First-principles data

1. CePdBi (No. 216): r2SCAN+rVV10 (remark: the magnetic order is undecided) largest local moment 0.98 Bohr magnetons, volume magnetization μ_0M 0.00 T, energy gain of the FM state over the most stable alternative spin configuration 0.0 meV per magnetic atom
2. Y7MnAl24O48 (P1): r2SCAN meta-GGA atomic volume 11 A^3/atom
3. Ca5Sb2Te2 (R-3m): HSE06 hybrid DFT ΔH_f -1.4 eV per atom
4. Li₅Cu₂Si₂ (0001) (No. 164): r2SCAN meta-GGA (remark: on (0001), O next to Li, H to Cu and Si) DFT-r2SCAN energy of side-by-side H₂O dissociation products -0.78 eV
5. Ag2GaAlSe4 (I-4): a fit to the RPA's screening (on r2SCAN's bands) inverse range of the dielectric screening 1.21 Å⁻¹
6. CsAlO₂ (No. 227): r2SCAN meta-GGA hydrogenic donor binding energy 63.31 meV, effective donor Bohr radius a_D 10.8 Å, static relative permittivity ε_r screening a point charge 11.3
7. β-InSe (No. 194), substitutional Pd on the In site: the study of a defect in HSE06 (with r2SCAN+rVV10's lattice and size correction) E_A − E_VBM of the defect (HSE06) 0.50 eV, deepest defect transition level measured from the nearer of the VBM and CBM (HSE06) 0.50 eV
8. Y₂CdGe₂ (No. 127): r2SCAN meta-GGA magnetic moment 0.0 μ_B/atom
9. Mn₂TiTe₄ (No. 12): r2SCAN+rVV10 ρ_calc 6.21 g/cm3, E_hull (compound itself excluded from the hull) 47 meV/atom, cohesive energy (E_coh) 3.76 eV per atom, density of states at the Fermi level 0.35 per eV per atom
10. LaZn2Al2 (I4/mmm), (112) surface: r2SCAN meta-GGA (remark: on (112), with the saddle 0.78 eV below the gas) E_a(CO₂(g) dissociative adsorption, r2SCAN) 0.00 eV
11. Hf₆Pd₇Ga₁₆ (No. 225): r2SCAN meta-GGA rigidity modulus 52 GPa, Young's modulus E 139 GPa
12. FeAlB (311) (No. 51): RPBE E_ads(C) from RPBE 1.52 eV
13. La₃Cu₂₈TiO₄₈ (No. 1): r2SCAN+U atomic volume 10 A^3/atom
14. MgRh₂Sb (No. 225), non-spin-polarized: r2SCAN+rVV10 theoretical energy gap 0.0 eV
15. Pt₂₉Sb₃ (No. 221), non-spin-polarized: r2SCAN meta-GGA ΔH_f -0.1 eV per atom
16. Fe₅Al (No. 12): r2SCAN meta-GGA magnetic moment 2.1 μ_B/atom
17. BaFe₄O₇ (No. 176): r2SCAN meta-GGA rigidity modulus 54 GPa, Young's modulus E 144 GPa
18. BaAu₃In₃ (120) (No. 59): r2SCAN+rVV10 work function φ 3.7 eV
19. ZrO2 (Pca21), Mo on Zr's site: the study of a defect in HSE06 (with r2SCAN's lattice and size correction) E_C − E_D (HSE06) 2.93 eV, E_A − E_VBM of the defect (HSE06) 3.82 eV, deepest defect transition level measured from the nearer of the VBM and CBM (HSE06) 2.57 eV
20. rhombohedral KNbO₃ (10-11) (No. 160): r2SCAN meta-GGA (remark: may be polar) specific surface energy 0.9 J m-2
21. Y₃AlS₆ (No. 36): TASK theoretical E_g^dir − E_g (TASK) 0.00 eV
22. HfTc2Sb (Fm-3m): r2SCAN+rVV10 atomic volume 17 A^3/atom
23. Sc6WO12 (R-3), (0001) surface: r2SCAN meta-GGA valence band maximum below the vacuum level 7.1 eV
24. Cs2TiGe3O9 (P63/m), neutral O vacancy, O-rich: r2SCAN meta-GGA formation energy 3.3 eV
25. AgCu₂₄Ti₃Mo₄Se₃₂ (No. 121): r2SCAN meta-GGA (remark: the magnetic order is undecided) largest local moment 0.20 Bohr magnetons, volume magnetization μ_0M 0.00 T, Fermi-level spin polarization magnitude 0.00 %, energy gain of the FM state over the most stable alternative spin configuration -2 meV per magnetic atom
26. Heusler Mn₂VAl: GGA-PBEsol rigidity modulus 110 GPa, Young's modulus E 280 GPa
27. Sc₂ZrO₅ (No. 62): r2SCAN meta-GGA bulk modulus B_0 122 GPa
28. SnTe₅ (111) (No. 5): r2SCAN meta-GGA specific surface energy 0.1 J m-2
29. NaCrW₂O₈ (No. 13): r2SCAN+U rigidity modulus 54 GPa, Young's modulus E 138 GPa
30. Y₁₆VRh₁₅ (No. 225): r2SCAN meta-GGA atomic volume 20 A^3/atom
31. Sr₃Ga₄O₉ (No. 2): HSE06 hybrid DFT ΔH_f -2.4 eV per atom
32. ScTi₅N₄ (No. 12), neutral N monovacancy, in the nitrogen-rich limit: r2SCAN meta-GGA formation energy 4.3 eV